We ran DFT (PBEsol) on V_Y (q = 0) in Zn4RuY (F-43m) (supercell of 24 atoms) and found that its density of states within about 0.4 eV of the Fermi level is 0.742 states/eV per atom.
When Ti5Sb (Cmmm) is calculated with r2SCAN+SOC, the formation energy is -0.27 eV per atom.